At the r2SCAN meta-GGA level, Ge_Al at the (101)[010] symmetric tilt grain boundary in θ-CuAl2 (Al-site substitution at the site of greatest compression, GB area per solute 0.92 nm²) (remark: not checked against measurements; a lower structure of the clean boundary exists) shows a segregation energy relative to a substitutional site in bulk CuAl2 (negative = favorable segregation) of 0.09 eV.